Within r²SCAN + SOC, Ac3AtO4 (space group P4/mmm) is found to have a magnitude of the valence-band spin splitting of 0.00 meV, a spin-splitting parameter α of the valence band of 0.00 eV Å, a CB spin splitting of 0.00 meV and a conduction-band spin-splitting coefficient α of 0.00 eV Å.
Within r2SCAN, CuAl2S4 (copper aluminum sulfide) (space group I-42m) is found to have a color coordinate L* of 37, a color coordinate a* of -2, a b* of -9 and a C* of 9.
Hf2PdSb (space group P21/m) was studied in r2SCAN, where its computed band gap equals 0.00 eV.
Ag2ZnGa3 (space group Pmm2) was studied in r2SCAN, where its worst-axis resistivity scaling figure of merit ρ0 × λ equals 10.6 ×10⁻¹⁶ Ω m².
Within r2SCAN, CaCoRuP2 (calcium cobalt ruthenium phosphide) (space group I-4m2) is found to have a 3d orbital population per Co atom (occupied states) of 8.0, an occupied Co 3d band center relative to the Fermi level of -2.18 eV, a 4d orbital population per Ru atom (occupied states) of 7.5, an occupied Ru 4d band center relative to the Fermi level of -3.60 eV, a 3p orbital population per P atom (occupied states) of 3.8 and an occupied P 3p band center relative to the Fermi level of -4.78 eV.
MgMnSe2 (magnesium manganese selenide) (space group P4/mmm) was studied in r2SCAN, where its electron band mass equals 0.38 m_0.
Within r²SCAN+rVV10, Tl2ScNpS4 (thallium scandium neptunium sulfide) (space group P2/m) is found to have an average Bader volume of Tl of 29.0 Å^3, an average Bader volume of Sc of 10.6 Å^3, an average Bader volume of Np of 20.4 Å^3 and an average Bader volume of S of 27.7 Å^3.
Within r2SCAN, La2Zn3Al6 (space group P-62m) is found to have a main component Vzz of the EFG tensor at La of -2.06 ×10²¹ V/m², an asymmetry parameter of the electric field gradient at La of 0.00, a magnitude of the La quadrupole coupling constant of 10.3 MHz, a highest nuclear quadrupole resonance frequency of lanthanum of 2.20 MHz, a main component Vzz of the EFG tensor at Zn of 0.54 ×10²¹ V/m² and an asymmetry parameter of the electric field gradient at Zn of 0.78.
Rb2PtO2 (rubidium platinum oxide) (space group I4/mmm) was studied in r2SCAN, where its mean Pt spin magnetic moment including the spin polarization it induces equals 2 μ_B.
Within r2SCAN, LiCa2PuO6 (lithium calcium plutonium oxide) (space group P21/c) is found to have a VB effective density of states at room temperature of 7.2e+19 cm^-3, a spacing between the uppermost valence band and the next one of like spin of 0.14 eV and an energy separation between the spin-up and spin-down valence-band maxima of 0.13 eV.
Y2MgVO6 (yttrium magnesium vanadium oxide) (space group P21/c) was studied in r²SCAN+U, where its incompressibility equals 180 GPa.
intermetallic SrMg2Ag2Sn2 (space group R-3m) was studied in r2SCAN, where its incompressibility equals 48 GPa.